At the r2SCAN-L level, ordered HfZrCSe0.5S0.5 in P3m1 (P3m1 atomic arrangement with 37% mixed pairs) (remark: doubtful: it includes the strain energy of another functional's geometry) shows a configurational energy relative to the ordered P-6m2 structure containing 32% unlike pairs of 0.493 meV per atom.